DFT results

Compound & Functional & Remark & Result \\
\hline
amorphous Zr70La22Bi8 oxide & r2SCAN+rVV10 & a learned potential made the glass & density 5.996 g/cm³; Young's modulus 117 GPa; mean coordination of the cations 6.58; mean bond length 2.243 Å; formation energy -3.54 eV/atom \\
amorphous SnO$_2$–In$_2$O$_3$–ZrO$_2$ (53.2 mol% SnO$_2$, 15.6 mol% In$_2$O$_3$, 31.2 mol% ZrO$_2$) & r2SCAN with HSE06's shift & a learned potential made the glass & refractive index at 633 nm 2.095 \\
amorphous Ta52Ba27Te21 oxide & r2SCAN with HSE06's shift & a learned potential made the glass & calculated Tauc gap 4.29 eV; refractive index at 633 nm 1.987 \\
amorphous SiO$_2$–HfO$_2$–Al$_2$O$_3$ (52.6 mol% SiO$_2$, 42.1 mol% HfO$_2$, 5.3 mol% Al$_2$O$_3$) & r2SCAN & a learned potential made the glass & static dielectric constant 8.10 \\